DFT results

Within rVV10, IFCl2 in P-1 is found to have a formation energy per atom of -0.83 eV per atom.

Within PBEsol, Cu3VSe4 in Pmn21 is found to have a formation energy per atom of -0.30 eV per atom.

Within LAK, BAl3As2P2 in Pm is found to have a m$_{e}$* of 0.39 m₀.

Within PBEsol, In4AlP4Sb in Imm2 (+1.5% biaxial strain in the (001) plane) is found to have a strong-absorption edge at α = 10 × 10⁴ cm⁻¹ of 1.822 eV, a 589 nm reflectivity of 38.51 %, an index of refraction n for 589 nm light of 4.108, an index of refraction n for 193 nm light of 1.030 and an optical extinction coefficient at a wavelength of 193 nm of 2.352.

Within PBEsol, NaMgYI$_{6}$ in P312 (lattice parameters set to NaMgBiI$_{6}$ values) is found to have an orientationally averaged effective hole mass (harmonic average) of 0.887 m₀, a Hill shear modulus of 6.40 GPa, an E$_{Hill}$ of 16.60 GPa, an elastic tensor component C$_{11}$ of 27.76 GPa and an elastic tensor component C$_{12}$ of 12.25 GPa.

Within mTASK, PtNiPb$_{2}$O$_{6}$ in R3 is found to have a magnetic moment of 0.20 μB per atom.

MnCoNi$_{6}$ in Pmm2 was studied in PBEsol, where its distance from cobalt to the furthest atom in its first coordination sphere equals 2.467 angstrom.

Within PBEsol+U, L12 USn$_{3}$ (remark: not the ground state; doubtful) is found to have a magnetic moment of 0.31 μB per atom.

Within HSE06, Ti$_{4}$FeRh in P4/mmm (-1.5% uniaxial strain parallel to [110]) is found to have an electronic density of states near the Fermi level (within about 0.2 eV) of 0.497 states/eV per atom.

Within PBEsol, Ca2SnBiO6 in R3 is found to have a volume of 13.9 Å³ per atom.

Cr$_{3}$FeCo$_{4}$ in I4/mmm ((001)-plane biaxial strain: -1.5%) was studied in PBEsol (remark: doubtful), where its magnetic moment equals 0.00 μB per atom.

Zr$_{2}$PdAu$_{3}$Al$_{2}$ in P3m1 was studied in EAM (force field) (remark: without LO-TO splitting), where its top zone-centre optical mode equals 241 cm-1.